Simulation summary

gas-phase reaction MoH2Cp2 + SiH3OSiOSiH3 → MoH(SiH(OSiH3)2)Cp2, second reactant: a molecular model of a twofold Si, which is a silylene; surface modeled: silica by ωB97X-D3(BJ) => Mo–H distance in the product (broken bond) 3.35 Å, Mayer bond order of the broken Mo-H bond in the product 0.00, r_Mo–Si (new bond, product geometry) 2.46 Å, Mayer bond order of the product's new molybdenum–silicon bond 0.87, r_Si–H (new bond, product geometry) 1.49 Å, Mayer bond order of the product's new silicon–hydrogen bond 0.94